Computed values

## iron(III) arsenate (space group C2221, orthorhombic)
DFT-r2SCAN results
calculated band gap: 2.51 eV

## Ni3V (space group Pmmn, orthorhombic)
DFT-r2SCAN results
calculated band gap: 0.00 eV

## Zn2Ti3Se2S6 (space group P4332)
DFT-HSE06 results
calculated band gap: 0.62 eV

## Na6B2O7 (space group P-1, triclinic)
an optimally tuned hybrid results
calculated band gap: 7.30 eV

## Yb4SiTe2 (space group I-42d)
DFT-HSE06 results
calculated band gap: 1.16 eV

## Ga14InSb3As12 (space group I-4, tetragonal)
G0W0 with spin-orbit coupling results
calculated band gap: 1.09 eV

## divanadium pentoxide (space group I4/m, tetragonal)
DFT-HSE06 results
calculated band gap: 3.64 eV
experiment: V2O5 (Pmmn): band gap 2.1 eV

## BeMg15O16 (space group F-43m, cubic)
r2SCAN0 results
calculated band gap: 6.30 eV

## Ga8Mn9S20 (space group P3m1, trigonal)
DFT-HSE06 results
calculated band gap: 1.30 eV

## Ir2Cs3H9 (space group R-3c, rhombohedral)
DFT-HSE06 results
calculated band gap: 3.64 eV

## Sr3MoO6 (space group R-3)
DFT-HSE06 results
calculated band gap: 3.92 eV

## Re3CrN2 (space group Amm2, orthorhombic)
DFT-HSE06 results
calculated band gap: 0.00 eV

## NaBiSiO5 (space group P-1)
DFT-HSE06 results
calculated band gap: 2.71 eV

## copper aluminum selenide (space group Pmc21, orthorhombic)
DD-r2SCANH with spin-orbit coupling results
calculated band gap: 2.33 eV
experiment: CuAlSe2 (I-42d): band gap 2.67 eV (direct)

## GaInMgF6 (space group Pnma, orthorhombic), start: r²SCAN
GW (G₀W₀@r2SCAN) results
calculated band gap: 7.39 eV

## Nb3HfSe2 (space group C2/m, monoclinic)
r2SCAN+rVV10 results
calculated band gap: 0.00 eV